Relaxed structures from a DFT study of an O vacancy near the interface of amorphous ZrO2 on amorphous Al2O3

They can include metastable forms and reference structures, such as a clean host or a free molecule. Learned potentials proposed many of the starting structures, and made any amorphous part.

A reaction's end (Al52H2O157Zr40, charge +2), relaxed in r2SCAN:
251
Lattice="11 0 0 0 11 0 0 0 23.5601" pbc="T T T"
Al 3.326 7.108 0.037
O 0.756 4.481 0.109
Zr 0.074 6.529 0.11
Zr 1.179 9.449 0.339
Zr 4.656 2.236 0.385
O 2.384 0.136 0.531
O 9.663 3.084 0.489
O 3.755 5.385 0.525
O 7.15 7.254 0.469
Zr 8.176 1.809 0.767
Zr 4.568 9.959 0.981
O 10.16 8.219 1.077
Zr 8.133 8.864 1.113
O 1.711 7.547 1.212
O 4.46 7.731 1.355
O 8.654 10.948 1.444
O 7.528 4.96 1.482
O 0.897 1.875 1.628
Zr 5.436 5.742 1.796
O 6.378 9.78 1.754
O 5.083 3.658 1.944
O 4.429 1.068 1.973
Zr 0.091 3.74 2.132
O 10.346 5.791 2.077
O 0.851 9.791 2.352
O 7.093 1.695 2.579
O 3.435 9.854 2.649
Zr 2.149 0.543 2.714
Zr 10.89 7.892 3.021
O 1.675 4.144 3.159
Zr 3.186 7.877 3.17
O 8.592 8.989 3.178
Zr 8.39 5.307 3.26
O 6.809 6.691 3.301
Zr 7.539 10.844 3.341
O 4.123 6.08 3.361
Zr 5.245 2.402 3.542
O 9.566 3.521 3.523
O 1.551 6.88 3.7
O 3.354 1.562 4.087
O 7.065 3.991 4.214
O 9.495 6.885 4.303
O 9.07 0.559 4.545
O 1.067 0.72 4.483
O 6.307 9.677 4.515
O 4.458 3.9 4.635
Zr 2.669 5.059 4.599
Zr 7.541 7.943 4.837
O 0.238 8.841 4.854
O 6.538 1.521 5.099
Zr 8.463 2.534 5.077
O 3.645 8.393 5.068
Zr 10.67 10.621 5.515
O 1.989 3.432 5.839
O 7.436 6.107 5.841
Zr 2.495 1.437 5.931
Zr 5.833 4.772 5.917
O 9.005 9.002 5.945
O 1.39 5.99 6.072
Zr 4.88 9.504 6.112
O 4.315 0.475 6.238
Zr 10.559 7.251 6.209
O 10.15 2.387 6.295
O 9.96 5.255 6.326
O 4.019 5.867 6.366
O 7.507 3.45 6.712
O 6.581 8.48 6.686
O 1.441 10.905 6.828
O 4.819 3.222 7.105
Zr 0.529 4.163 7.074
Zr 6.016 1.554 7.217
O 8.028 0.873 7.44
Zr 2.754 6.903 7.531
O 0.988 8.142 7.458
Zr 7.971 9.777 7.588
O 10.108 10.516 7.6
Zr 8.33 5.268 7.695
O 9.304 7.242 7.905
O 3.695 8.819 7.862
O 6.274 5.3 8.005
O 5.913 10.548 7.951
O 1.027 2.415 8.123
Zr 9.896 1.669 8.244
O 9.816 3.892 8.501
O 1.372 5.53 8.485
Zr 0.928 9.857 8.539
O 3.561 1.022 8.772
Zr 4.939 4.136 8.935
O 6.053 2.358 9.203
O 3.943 6.043 9.281
Zr 4.33 10.198 9.306
O 8.254 9.334 9.521
O 0.155 0.611 9.653
O 3.044 3.705 9.687
O 8.408 5.631 9.746
Zr 2.087 1.875 9.846
Zr 9.389 7.466 10.003
O 9.069 2.083 10.07
O 0.02 8.738 10.074
O 2.346 10.172 10.122
O 5.479 8.613 10.278
Zr 1.956 5.395 10.392
O 2.318 7.48 10.369
Zr 9.528 4.063 10.642
O 0.734 3.749 10.711
O 5.618 0.012 10.758
O 5.502 4.133 11.013
Zr 4.459 7.058 10.965
O 10.619 6.099 11.125
Zr 5.563 1.974 11.157
Zr 7.14 9.7 11.232
Zr 10.132 0.848 11.509
O 3.634 1.76 11.469
Zr 1.443 8.947 11.634
O 8.36 7.968 11.654
O 1.211 1.464 11.849
O 8.102 0.393 11.939
H 3.639 8.657 11.951
O 8.175 4.42 12.166
O 3.196 5.86 12.175
O 6.136 6.575 12.177
O 10.088 2.738 12.295
Al 6.47 4.836 12.268
Al 0.795 3.214 12.434
O 10.871 10.066 12.363
Al 2.692 1.3 12.935
Al 10.72 6.289 12.922
O 6.406 2.187 12.977
O 1.126 7.418 13.089
Al 7.478 7.388 13.137
H 3.669 8.385 13.08
O 6.808 9.139 13.181
O 0.592 4.798 13.287
O 2.121 10.457 13.375
Al 8.055 1.395 13.534
O 2.166 2.95 13.582
O 9.036 6.339 13.67
O 9.765 0.758 13.847
Al 2.684 6.454 13.799
O 4.182 0.729 13.871
O 6.564 4.684 14.04
Al 8.345 4.576 14.147
O 3.507 8.214 14.117
Al 0.275 10.685 14.087
Al 5.575 1.597 14.466
O 8.591 2.848 14.492
Al 3.54 10.143 14.504
O 6.976 0.512 14.721
O 4.343 5.932 14.65
Al 1.471 4.048 14.906
O 6.743 7.327 14.909
Al 6.807 9.754 14.851
O 0.82 1.192 15.076
Al 10.166 2.123 15.108
Al 4.928 7.557 15.215
Al 5.372 4.683 15.319
O 1.932 5.778 15.286
O 5.117 9.518 15.408
O 10.788 9.632 15.402
O 10.786 3.802 15.533
O 5.164 2.913 15.562
O 8.187 9.188 15.795
O 8.387 5.227 15.961
O 2.954 10.758 16.011
Al 8.185 7.31 16.082
O 2.342 3.158 16.21
Al 2.119 1.318 16.277
O 9.963 7.075 16.36
O 9.589 1.196 16.495
Al 9.289 10.4 16.549
Al 10.192 5.175 16.618
Al 0.04 8.443 16.686
O 4.351 7.424 16.863
Al 2.184 6.211 17.023
O 5.834 4.928 17.067
O 5.221 0.777 17.233
Al 4.321 10.305 17.199
Al 5.456 2.441 17.309
O 1.621 7.905 17.32
O 7.201 2.841 17.531
Al 7.621 4.643 17.507
O 0.655 5.492 17.556
Al 8.458 1.636 17.747
O 7.366 7.186 17.682
O 10.317 9.671 17.814
O 7.991 10.947 17.812
O 2.452 1.518 17.973
Al 2.514 3.361 17.993
Al 5.634 7.659 18.025
O 9.518 4.334 18.083
O 3.171 5.182 18.078
O 5.566 9.394 18.211
O 2.984 10.052 18.417
O 4.372 3.162 18.586
Al 4.886 4.995 18.64
Al 2.139 8.63 18.864
Al 6.955 10.17 18.958
O 1.134 3.536 19.135
Al 0.11 5.043 19.238
O 9.108 2.027 19.306
O 7.589 5.104 19.251
O 5.327 6.597 19.372
Al 10.684 10.353 19.412
Al 2.663 0.476 19.479
Al 8.017 6.916 19.468
O 9.754 6.787 19.641
O 0.838 0.604 19.757
Al 8.787 3.807 19.758
O 7.676 8.773 19.758
O 0.679 8.959 19.811
O 3.061 7.897 20.143
O 1.131 6.221 20.154
O 6.701 0.403 20.266
Al 0.972 2.288 20.376
O 5.337 4.42 20.431
O 2.727 1.979 20.482
Al 3.964 3.19 20.564
Al 0.012 7.53 20.582
O 9.427 10.742 20.554
Al 8.261 1.256 20.711
O 10.234 4.206 20.716
O 3.759 10.613 20.762
O 7.821 3.02 21.044
Al 2.702 6.29 20.974
Al 5.714 6.058 21.17
O 7.305 6.887 21.234
O 2.982 4.51 21.312
Al 5.286 0.267 21.429
Al 3.981 8.852 21.362
Al 7.265 8.632 21.482
O 5.058 2.204 21.573
O 5.678 9.332 21.709
Al 6.363 3.448 21.823
O 4.332 6.936 21.92
O 0.439 2.388 22.079
O 0.065 8.06 22.278
Al 9.548 10.596 22.306
O 8.488 0.984 22.473
Al 10.36 3.833 22.524
O 6.33 5.048 22.606
O 1.969 6.335 22.626
O 8.429 9.271 22.64
O 9.445 5.489 22.892
O 3.144 8.906 23.017
O 0.091 10.934 23.044
Al 2.506 4.523 23.082
O 5.171 0.349 23.205
Al 1.293 1.5 23.445
O 2.773 2.754 23.407
Al 7.763 5.73 23.397
O 6.601 2.683 23.47

A reaction's end (Al52H2O157Zr40, charge +2), relaxed in r2SCAN:
251
Lattice="11 0 0 0 11 0 0 0 23.5601" pbc="T T T"
O 0.738 4.459 0.091
Zr 0.053 6.504 0.097
Al 3.322 7.09 0.057
Zr 1.151 9.429 0.322
Zr 4.641 2.225 0.404
O 2.375 0.107 0.542
O 9.655 3.052 0.491
O 3.751 5.368 0.542
O 7.104 7.212 0.484
Zr 8.152 1.795 0.788
Zr 4.51 9.953 1.001
O 10.092 8.175 1.078
Zr 8.09 8.828 1.105
O 1.61 7.538 1.218
O 4.415 7.72 1.402
O 8.595 10.923 1.442
O 7.526 4.93 1.508
O 0.886 1.855 1.625
Zr 5.444 5.712 1.803
O 6.324 9.748 1.762
O 4.394 1.043 1.988
O 5.065 3.633 1.978
Zr 0.066 3.716 2.119
O 10.339 5.752 2.077
O 0.8 9.804 2.323
O 7.077 1.675 2.641
Zr 2.121 0.53 2.726
O 3.407 9.829 2.725
O 1.715 4.169 3.036
Zr 10.939 7.881 2.974
O 8.54 8.987 3.181
Zr 8.403 5.304 3.29
O 6.826 6.689 3.291
Zr 3.275 7.876 3.306
Zr 7.477 10.791 3.329
O 4.191 6.066 3.416
O 9.555 3.498 3.543
Zr 5.212 2.357 3.587
O 1.62 6.888 3.69
O 3.349 1.493 4.136
O 7.046 3.968 4.218
O 9.535 6.888 4.279
O 0.995 0.75 4.452
Zr 2.665 5.008 4.533
O 6.233 9.653 4.542
O 8.978 0.535 4.564
O 4.436 3.856 4.67
Zr 7.543 7.93 4.837
O 0.242 8.844 4.81
Zr 8.408 2.505 5.081
O 6.437 1.573 5.237
O 3.606 8.288 5.293
Zr 10.618 10.622 5.471
O 1.879 3.431 5.678
O 7.517 6.066 5.775
Zr 5.87 4.728 5.905
O 8.999 9.007 5.926
Zr 2.394 1.438 5.955
O 1.441 5.981 6.035
Zr 10.617 7.257 6.17
Zr 4.899 9.521 6.224
O 10.143 2.294 6.313
O 10.056 5.248 6.336
O 4.2 0.469 6.427
O 4.083 5.809 6.373
O 7.621 3.505 6.734
O 6.606 8.424 6.693
O 1.412 10.834 6.757
Zr 0.628 4.157 7.096
O 4.864 3.284 7.177
Zr 5.885 1.512 7.414
Zr 2.843 6.982 7.361
O 1.024 8.167 7.413
O 7.942 0.84 7.546
O 10.063 10.547 7.542
Zr 8.41 5.266 7.645
Zr 7.989 9.704 7.621
O 9.369 7.275 7.877
O 3.777 8.782 7.944
O 1.466 2.341 7.965
O 6.344 5.427 7.968
O 5.944 10.432 8.001
Zr 9.717 1.66 8.221
O 9.964 3.84 8.488
O 1.448 5.602 8.479
Zr 0.854 9.916 8.489
Zr 5.06 4.287 8.947
O 4.204 1.155 9.091
O 6.298 2.605 9.208
O 3.868 6.219 9.352
O 8.551 9.362 9.541
Zr 4.392 10.079 9.5
O 0.057 0.685 9.582
O 3.188 3.695 9.683
O 8.517 5.635 9.691
O 2.321 10.612 9.714
Zr 2.215 1.776 9.818
Zr 9.562 7.419 9.981
O 9.018 2.142 10.096
O 0.405 8.529 10.126
O 5.857 8.544 10.206
Zr 2.066 5.233 10.327
O 0.869 3.632 10.63
Zr 9.552 4.057 10.634
O 5.785 10.952 10.864
Zr 5.515 1.938 10.983
O 5.456 4.229 11.033
Zr 4.675 7.133 10.992
O 3.411 8.74 11.018
O 10.714 6 11.091
Zr 7.364 9.667 11.228
Zr 10.169 0.918 11.484
O 3.628 1.731 11.523
O 8.532 7.875 11.628
O 1.24 1.439 11.841
Zr 1.487 8.988 11.84
O 8.207 0.404 11.933
O 3.041 6.164 11.988
O 8.202 4.413 12.133
O 6.245 6.564 12.213
O 10.161 2.804 12.282
Al 6.502 4.79 12.288
O 10.886 10.117 12.332
Al 0.873 3.212 12.4
H 4.571 9.495 12.709
H 4.823 10.194 12.741
O 6.375 2.167 12.857
Al 10.743 6.246 12.887
Al 2.691 1.31 12.986
Al 7.602 7.356 13.15
O 1.024 7.486 13.098
O 0.698 4.814 13.229
O 7.073 9.118 13.184
O 2.112 10.46 13.369
Al 8.05 1.399 13.496
O 2.209 2.972 13.566
O 9.096 6.279 13.668
O 9.786 0.797 13.839
Al 2.733 6.584 13.777
O 4.111 0.787 13.977
O 6.604 4.652 14.048
O 3.489 8.202 14.096
Al 0.261 10.725 14.097
Al 8.377 4.567 14.175
Al 5.567 1.631 14.383
O 8.594 2.839 14.466
O 4.371 5.898 14.527
Al 3.572 10.039 14.453
O 6.956 0.519 14.658
Al 6.849 9.751 14.835
Al 1.512 4.088 14.878
O 6.773 7.311 14.897
O 0.853 1.208 15.052
Al 10.183 2.144 15.095
Al 4.896 7.566 15.136
O 1.968 5.825 15.247
Al 5.382 4.684 15.301
O 5.165 9.494 15.371
O 10.782 9.652 15.396
O 5.198 2.907 15.549
O 10.799 3.841 15.475
O 8.192 9.202 15.835
O 8.408 5.217 15.967
O 2.965 10.689 15.981
Al 8.178 7.333 16.103
Al 2.182 1.295 16.233
O 2.362 3.162 16.179
O 9.96 7.092 16.36
O 9.605 1.216 16.489
Al 10.211 5.193 16.609
Al 9.299 10.416 16.564
Al 0.048 8.456 16.68
O 4.335 7.358 16.803
Al 2.234 6.24 16.993
O 5.839 4.934 17.052
Al 4.315 10.291 17.179
O 5.23 0.753 17.292
Al 5.471 2.42 17.293
O 1.621 7.914 17.328
O 7.212 2.846 17.521
Al 7.621 4.65 17.501
O 0.689 5.499 17.525
Al 8.472 1.65 17.745
O 7.355 7.167 17.683
O 10.332 9.683 17.817
O 7.998 10.965 17.817
O 2.471 1.508 17.937
Al 2.525 3.356 17.962
Al 5.608 7.62 17.981
O 9.552 4.346 18.089
O 3.177 5.172 18.061
O 5.555 9.355 18.172
O 2.99 10.045 18.42
O 4.386 3.154 18.57
Al 4.886 4.978 18.626
Al 2.13 8.634 18.874
Al 6.921 10.177 18.926
O 1.148 3.526 19.113
Al 0.129 5.028 19.206
O 7.594 5.097 19.246
O 9.102 2.033 19.313
O 5.308 6.584 19.355
Al 10.681 10.356 19.421
Al 2.666 0.477 19.459
Al 8.001 6.923 19.462
O 9.736 6.804 19.64
O 0.839 0.609 19.738
O 7.661 8.79 19.739
Al 8.795 3.813 19.762
O 0.673 8.962 19.827
O 1.119 6.21 20.157
O 3.046 7.89 20.155
O 6.685 0.396 20.265
Al 0.973 2.289 20.365
O 5.338 4.409 20.43
O 2.729 1.978 20.463
Al 3.966 3.184 20.559
Al 0 7.524 20.577
O 9.425 10.749 20.567
Al 8.248 1.252 20.713
O 10.253 4.193 20.709
O 3.738 10.607 20.776
Al 2.691 6.28 20.981
O 7.83 3.023 21.061
Al 5.703 6.051 21.164
O 7.28 6.895 21.215
O 2.98 4.5 21.32
Al 5.271 0.257 21.439
Al 3.967 8.844 21.369
Al 7.247 8.64 21.455
O 5.05 2.197 21.587
O 5.661 9.33 21.71
Al 6.358 3.437 21.828
O 4.324 6.926 21.929
O 0.436 2.364 22.073
O 0.051 8.046 22.28
Al 9.518 10.59 22.317
O 8.455 0.976 22.487
Al 10.349 3.806 22.514
O 6.322 5.037 22.608
O 1.967 6.324 22.642
O 8.4 9.257 22.642
O 9.418 5.455 22.891
O 3.131 8.884 23.039
Al 2.497 4.508 23.088
O 0.065 10.925 23.052
O 5.146 0.333 23.224
Al 1.284 1.48 23.444
O 2.763 2.736 23.414
Al 7.75 5.694 23.421
O 6.586 2.676 23.49

A reaction's end (Al52H2O157Zr40, charge +2), relaxed in r2SCAN:
251
Lattice="11 0 0 0 11 0 0 0 23.5601" pbc="T T T"
O 0.698 4.494 0.133
Zr 0.02 6.543 0.144
Al 3.281 7.12 0.06
Zr 4.61 2.243 0.405
Zr 1.109 9.447 0.362
O 9.604 3.081 0.506
O 3.723 5.394 0.539
O 7.073 7.225 0.518
O 2.311 0.132 0.578
Zr 8.119 1.788 0.801
Zr 4.478 9.969 1.02
O 10.104 8.267 1.054
Zr 8.047 8.874 1.056
O 1.667 7.537 1.262
O 4.374 7.759 1.397
O 8.577 10.926 1.439
O 7.45 4.957 1.567
O 0.84 1.907 1.665
O 6.311 9.783 1.74
Zr 5.361 5.773 1.841
O 4.351 1.065 1.988
O 5.006 3.66 1.987
Zr 0.005 3.772 2.135
O 10.213 5.84 2.115
O 0.786 9.778 2.399
O 6.989 1.63 2.614
O 3.365 9.859 2.721
Zr 2.089 0.566 2.758
O 1.631 4.276 3.051
Zr 10.68 8.013 3.052
O 8.514 8.921 3.119
Zr 2.987 7.907 3.207
Zr 8.313 5.326 3.35
O 3.959 6.128 3.356
O 6.676 6.677 3.368
Zr 7.435 10.768 3.37
Zr 5.176 2.385 3.567
O 9.501 3.563 3.562
O 1.293 7.001 3.867
O 3.295 1.585 4.115
O 6.967 3.924 4.213
O 9.044 0.671 4.283
O 9.412 6.942 4.405
O 0.995 0.711 4.494
O 6.101 9.59 4.462
Zr 2.644 5.007 4.562
O 4.405 3.914 4.673
Zr 7.475 7.929 4.869
Zr 8.368 2.493 5.019
O 10.986 8.935 4.971
O 6.458 1.487 5.193
O 3.448 8.345 5.161
Zr 10.438 10.785 5.537
O 1.826 3.408 5.652
O 7.511 5.991 5.744
O 8.58 9.527 5.715
Zr 5.842 4.732 5.943
Zr 2.356 1.422 5.965
O 1.563 5.938 6.149
Zr 10.848 7.154 6.101
Zr 4.78 9.452 6.093
O 4.175 0.421 6.284
O 10.073 1.992 6.29
O 10.159 5.171 6.301
O 4.157 5.883 6.429
O 7.679 3.448 6.716
O 6.487 8.338 6.664
O 1.351 10.859 6.83
O 4.853 3.24 7.169
Zr 0.717 4.124 7.188
Zr 5.811 1.439 7.335
O 1.074 8.085 7.515
O 7.837 0.802 7.608
Zr 8.466 5.237 7.554
Zr 2.895 6.894 7.58
Zr 7.829 9.689 7.579
O 9.969 10.452 7.625
O 9.363 7.305 7.704
O 1.527 2.341 7.937
O 3.757 8.738 7.935
O 5.828 10.396 7.949
O 6.399 5.299 7.977
Zr 9.616 1.607 8.246
O 9.986 3.756 8.45
O 1.557 5.458 8.534
Zr 0.788 9.89 8.476
O 3.908 0.99 8.886
Zr 5.103 4.187 8.992
O 6.155 2.389 9.227
O 4.084 6.068 9.444
Zr 4.337 10.063 9.435
O 8.31 9.274 9.52
O 0.089 0.736 9.56
O 8.529 5.589 9.605
O 3.213 3.639 9.748
H 1.263 7.582 9.705
Zr 2.22 1.774 9.8
Zr 9.393 7.447 9.932
O 2.263 10.291 9.986
O 8.98 2.139 10.13
O 0.01 8.727 10.089
O 2.092 7.427 10.193
O 5.683 8.536 10.242
Zr 2.131 5.248 10.459
O 0.842 3.674 10.643
Zr 9.595 4.071 10.62
O 5.697 10.93 10.814
Zr 5.59 1.907 11.125
O 5.565 4.102 11.068
O 10.628 6.061 11.078
Zr 4.68 7.077 11.101
Zr 7.265 9.676 11.249
Zr 10.166 0.905 11.486
O 3.668 1.684 11.472
H 3.617 8.787 11.534
O 8.44 7.897 11.641
Zr 1.459 9.024 11.689
O 1.261 1.427 11.814
O 8.171 0.387 11.947
O 8.268 4.425 12.149
O 3.197 6.026 12.131
O 6.263 6.505 12.214
O 10.176 2.769 12.282
Al 6.563 4.74 12.317
O 10.89 10.101 12.343
Al 0.887 3.184 12.396
Al 2.73 1.256 12.939
Al 10.773 6.277 12.861
O 6.436 2.175 12.952
O 1.107 7.485 13.031
O 0.725 4.814 13.186
Al 7.587 7.358 13.17
O 6.923 9.104 13.187
O 2.12 10.442 13.355
Al 8.084 1.386 13.542
O 2.235 2.93 13.556
O 9.123 6.31 13.68
O 4.227 0.652 13.829
O 9.803 0.779 13.84
Al 2.753 6.618 13.801
O 6.647 4.649 14.074
O 3.564 8.215 14.105
Al 0.291 10.706 14.094
Al 8.429 4.578 14.194
Al 5.588 1.563 14.434
O 8.633 2.842 14.482
Al 3.576 10.023 14.451
O 4.395 5.899 14.596
O 7.002 0.495 14.708
Al 1.535 4.101 14.858
O 6.787 7.316 14.912
Al 6.839 9.731 14.857
O 0.855 1.208 15.057
Al 10.212 2.144 15.102
O 1.969 5.843 15.245
Al 4.917 7.559 15.178
Al 5.4 4.661 15.308
O 5.17 9.501 15.436
O 10.804 9.649 15.403
O 5.182 2.877 15.543
O 10.818 3.862 15.458
O 8.214 9.196 15.823
O 3.005 10.767 15.95
O 8.428 5.228 15.98
Al 8.194 7.331 16.116
Al 2.17 1.328 16.242
O 2.362 3.184 16.18
O 9.971 7.096 16.386
O 9.626 1.223 16.498
Al 10.232 5.203 16.618
Al 9.306 10.423 16.561
Al 0.053 8.463 16.695
O 4.323 7.365 16.837
Al 2.254 6.255 17
O 5.843 4.909 17.06
Al 4.324 10.313 17.174
O 5.249 0.769 17.299
Al 5.475 2.439 17.307
O 1.625 7.925 17.334
O 7.225 2.852 17.51
Al 7.632 4.653 17.506
O 0.709 5.503 17.533
Al 8.483 1.659 17.746
O 7.342 7.176 17.686
O 10.334 9.696 17.821
O 8.001 10.976 17.807
O 2.46 1.535 17.943
Al 2.515 3.381 17.972
Al 5.599 7.643 18.008
O 9.564 4.364 18.1
O 3.182 5.177 18.072
O 5.54 9.376 18.194
O 2.971 10.071 18.395
O 4.386 3.161 18.585
Al 4.891 4.985 18.639
Al 2.127 8.655 18.877
Al 6.912 10.207 18.92
O 1.141 3.541 19.133
Al 0.128 5.045 19.216
O 7.591 5.105 19.246
O 9.092 2.055 19.32
O 5.301 6.593 19.365
Al 10.675 10.372 19.427
Al 2.655 0.498 19.458
Al 7.993 6.937 19.464
O 0.83 0.629 19.746
O 9.727 6.829 19.651
O 7.657 8.816 19.72
Al 8.791 3.832 19.777
O 0.669 8.98 19.837
O 1.114 6.232 20.157
O 3.041 7.909 20.155
O 6.673 0.418 20.264
Al 0.965 2.305 20.389
O 5.324 4.428 20.446
O 2.719 1.993 20.477
Al 3.951 3.204 20.573
Al 10.995 7.541 20.591
O 9.419 10.778 20.567
Al 8.233 1.274 20.718
O 10.238 4.229 20.731
O 3.725 10.624 20.761
Al 2.677 6.3 20.993
O 7.822 3.042 21.074
Al 5.688 6.073 21.181
O 7.255 6.925 21.199
O 2.961 4.517 21.337
Al 5.251 0.277 21.439
Al 7.225 8.666 21.425
Al 3.943 8.87 21.377
O 5.04 2.216 21.593
O 5.643 9.352 21.706
Al 6.349 3.457 21.842
O 4.299 6.947 21.939
O 0.408 2.392 22.095
O 0.045 8.059 22.298
Al 9.502 10.611 22.315
O 8.425 0.985 22.492
Al 10.315 3.838 22.536
O 6.324 5.058 22.612
O 1.927 6.338 22.649
O 8.388 9.269 22.605
O 9.39 5.491 22.932
O 3.086 8.917 23.034
Al 2.462 4.533 23.104
O 0.034 10.943 23.079
O 5.088 0.347 23.221
O 2.724 2.76 23.433
Al 1.242 1.512 23.482
O 6.56 2.693 23.505
Al 7.72 5.694 23.488
